α-KLuW₂O₈ / r2SCAN meta-GGA / net spin moment: 0.0 μ_B/atom
monoclinic Cu₈Ge₃ (C2/m) / r2SCAN+rVV10 / net spin moment: 0.0 μ_B/atom